Calculated properties

MgZrMn2Ge2 in P4mm
functional: r²SCAN
volume: 17.3 Å³ per atom